bare α-quartz SiO2(0001), closed by siloxane bridges, etch step (*O)4Si + HF(g) + HF(g) → (*O)3SiF + *OH + HF(g) (HF breaking the Si-O back bond, with a second HF as the proton's relay), simulation cell of 1.44 nm² by HSE06-D3(BJ)//r2SCAN+rVV10 with a ωB97M-V cluster correction (remark: r2SCAN+rVV10 missed its lab check on barriers; a higher saddle may lie on the way; a lower path may exist) → activation barrier (from the adsorbed state) 3.04 eV, transition-state energy (relative to the separated reactants) 2.41 eV, reverse barrier (from the adsorbed products) 3.11 eV
otherwise H-covered Si(001) with a (2×1) reconstruction, reaction SnH3* → SnH* + H2(g) (elimination from an adsorbed fragment; the group's H leaves with one of its own H atoms) at the two atoms of one dimer (Ge-SnH3 and Ge-H), A = 2.36 nm² per surface cell by RPBE//r2SCAN+rVV10 (remark: not checked against measurements; a higher saddle may lie on the way; the surface rearranged as it relaxed) → activation barrier 1.31 eV, reverse barrier (from the adsorbed products) 0.80 eV
Si(111), with one H on each top Si atom, etch step (*Si)2Si(OH)2 + H2O(g) + NH3(g) → (*Si)Si(OH)3 + *SiH + NH3(g) (H2O breaking the Si-Si back bond, with NH3 as the proton's relay; once the site has reacted with 1 H2O), 1.15 nm² cell by HSE06-D3(BJ)//r2SCAN+rVV10 with a ωB97M-V cluster correction (remark: r2SCAN+rVV10 missed its lab check on barriers; a higher saddle may lie on the way) → activation barrier (from the adsorbed state) 1.20 eV, transition-state energy (relative to the separated reactants) 0.29 eV, reverse barrier (from the adsorbed products) 1.68 eV